DFT results

r2SCAN predicts that a neutral La vacancy (VLa) (next to 2 As and 4 Se) in rhombohedral La8As3Se5 (R-3m) (32-atom simulation cell) has a density of states within about 0.4 eV of the Fermi level of 0.411 states/eV per atom.

WC predicts that a Cd-for-Au substitution (CdAu) in trigonal Y3AuZn2 (P-3m1) (1 in every 6 substituted) has a density of states within about 0.4 eV of the Fermi level of 0.862 states/eV per atom.

r²SCAN+rVV10 predicts that rhombohedral Sc3Ni8In (R3m) has a density of states within about 0.4 eV of the Fermi level of 0.795 states/eV per atom.

HSE06 predicts that a neutral O interstitial in La14InAl (P4/mmm) (32-atom cell) has a density of states within about 0.4 eV of the Fermi level of 1.034 states/eV per atom.

WC gives orthorhombic Sc4SbS2 (Cmcm) a density of states within about 0.4 eV of the Fermi level of 0.616 states/eV per atom.

PBEsol gives a neutral S vacancy (VS) in hexagonal La5Pb3S (P6_3/mcm) (36-atom simulation cell) a density of states within about 0.4 eV of the Fermi level of 0.859 states/eV per atom.

r2SCAN predicts that a Ni-for-Al substitution (NiAl) (next to 2 Al and 10 Pt) in orthorhombic Pt5Al3 (Pbam) (1 in every 12 substituted) (remark: doubtful: the average over energy may be far from the value at the Fermi level itself, and can even change the other way) has a density of states within about 0.4 eV of the Fermi level of 0.342 states/eV per atom.

HSE06 gives N substituting for C (site 3 of 4) in Si2C (Cm) (25% N) a density of states within about 0.4 eV of the Fermi level of 0.092 states/eV per atom.

WC predicts that a Zr-for-Ca substitution (ZrCa) in tetragonal CaMgNiGe2 (I-4m2) (1 in every 5 substituted) has a density of states within about 0.4 eV of the Fermi level of 0.356 states/eV per atom.

r2SCAN gives a neutral Si-on-Rh antisite in YRhPtSi2 (I-4m2) (25-atom cell) a density of states within about 0.4 eV of the Fermi level of 0.435 states/eV per atom.

r2SCAN gives a neutral Mg vacancy (VMg) (next to 2 La, 8 Mg and 2 Zn) in orthorhombic Mg4LaZn (Pmma) (24-atom simulation cell) a density of states within about 0.4 eV of the Fermi level of 0.585 states/eV per atom.

HSE06 gives a Mg-for-Ag substitution (MgAg) in tetragonal AuAg2In (I4/mmm) (1 in every 18 substituted) a density of states within about 0.4 eV of the Fermi level of 0.251 states/eV per atom.

OFR2 gives tetragonal Co4PdSe8 (I-4m2) a density of states within about 0.4 eV of the Fermi level of 0.571 states/eV per atom.

r2SCAN predicts that a neutral Sn vacancy (VSn) (10-fold site) in tetragonal Yb5Sn3 (I4/mcm) (32-atom simulation cell) (remark: doubtful) has a density of states within about 0.4 eV of the Fermi level of 9.102 states/eV per atom.

PBEsol predicts that a neutral O interstitial (O_i) in trigonal PtBi2 (P-3m1) (27-atom simulation cell) has a density of states within about 0.4 eV of the Fermi level of 0.503 states/eV per atom.

r²SCAN+rVV10 predicts that a neutral O interstitial in V3Cr5 (P4/mmm) (32-atom cell) has a density of states within about 0.4 eV of the Fermi level of 0.606 states/eV per atom.

LDA gives a Bi-for-Si substitution (BiSi) (site 3 of 3) in cubic Fe11Si5 (Pm-3m) (doped with 20% bismuth) a density of states within about 0.4 eV of the Fermi level of 0.911 states/eV per atom, a spin polarisation near the Fermi level of 12.58 %, a net spin moment of the cell of 13.87 μB and a largest spin moment on one atom of 2.651 μB.

PBEsol predicts that an In-for-Ge substitution (InGe) (3-fold site) in monoclinic Ca3Pt2Rh2Ge4 (C2/m) (1 in every 12 substituted) has a density of states within about 0.4 eV of the Fermi level of 0.414 states/eV per atom.

MGGAC predicts that a neutral Zn vacancy (VZn) (4-fold site) in tetragonal Sr2Pd4Zn3Al (P-4m2) (30-atom simulation cell) has a density of states within about 0.4 eV of the Fermi level of 0.364 states/eV per atom.

LDA gives a neutral H interstitial (H_i) in rhombohedral Ca2RuZn3 (R-3m) (24-atom simulation cell) a density of states within about 0.4 eV of the Fermi level of 0.497 states/eV per atom.

HSE03 gives a neutral Ba vacancy (VBa) in orthorhombic BaHg2 (Imma) (24-atom simulation cell) a density of states within about 0.4 eV of the Fermi level of 0.709 states/eV per atom.

HSE12s predicts that a neutral Ba vacancy (VBa) in trigonal ordered Ba0.5Ca0.5ZnSn (P-3m1) (24-atom simulation cell) (remark: doubtful) has a density of states within about 0.4 eV of the Fermi level of 0.352 states/eV per atom.

r²SCAN+SOC predicts that a neutral Zn-on-Rh antisite (ZnRh) (6-fold site) in tetragonal SrRh2Zn2 (I4/mmm) (30-atom simulation cell) has a density of states within about 0.4 eV of the Fermi level of 0.521 states/eV per atom.

r2SCAN predicts that an Y-for-Hf substitution (YHf) in tetragonal ScHfP2 (I4_1/amd) (1 in every 8 substituted) has a density of states within about 0.4 eV of the Fermi level of 0.292 states/eV per atom.

r2SCAN gives a neutral Ru-on-P antisite (RuP) in tetragonal SrRu2P2 (I4/mmm) (25-atom simulation cell) a density of states within about 0.4 eV of the Fermi level of 0.599 states/eV per atom.

HSE06 predicts that a neutral H interstitial (H_i) in monoclinic ScCu9In2 (C2/m) (36-atom simulation cell) has a density of states within about 0.4 eV of the Fermi level of 0.359 states/eV per atom.

r²SCAN+SOC predicts that tetragonal W2Ni5Pt (P-4m2) (widely separated impurity pair) (remark: doubtful: the average over energy may be far from the value at the Fermi level itself, and can even change the other way) has a density of states within about 0.4 eV of the Fermi level of 0.358 states/eV per atom.

HISS predicts that a Si-for-Sn substitution (SiSn) (5-fold site) in tetragonal Ba2Pd4AuSn3 (P-4m2) (doped with 8.33% silicon) has a density of states within about 0.4 eV of the Fermi level of 0.392 states/eV per atom.

PBEsol gives monoclinic Ca3Pt2Ga4 (C2/m) a density of states within about 0.4 eV of the Fermi level of 0.480 states/eV per atom.

r2SCAN predicts that a neutral Zr vacancy (VZr) (site 2 of 2) in orthorhombic ordered Zr1.5Ti1.5Au (Pmm2) (32-atom simulation cell) has a density of states within about 0.4 eV of the Fermi level of 1.019 states/eV per atom.

HSE06 gives a neutral Ag vacancy in AgSnF6 (P-1) (32-atom cell) a density of states within about 0.4 eV of the Fermi level of 0.236 states/eV per atom.

LDA predicts that a neutral Sn-on-Y antisite in Y4Sn3 (I-43d) (28-atom cell) has a density of states within about 0.4 eV of the Fermi level of 0.500 states/eV per atom.